Crystal & System & Method & Interatomic distance from N to each of its 2 nearest O among the neighbours of N and of its original site [Å] & N–O bond-stretching force constant k (2 closest O among the neighbours of N and of its original site) [eV/Å²] & Interatomic distance from N to each of its 2 nearest Al among the neighbours of N and of its original site [Å] & N–Al bond-stretching force constant k (2 closest Al among the neighbours of N and of its original site) [eV/Å²] & N···Al contact distance for the 3rd to 4th closest of the Al atoms adjacent to N or to its site before relaxation [Å] & N–Al stretching force constant for the 3rd to 4th nearest Al among the neighbors of N and of its initial site [eV/Å²] \\
\hline
sapphire (Al$_2$O$_3$) & nitrogen substituting for oxygen, charge state +5, N relaxed off-center, resembling an interstitial–vacancy pair & HSE06 & 1.26 & 44.3 & 2.87 & 0.6 & 3.06 & 0.7 \\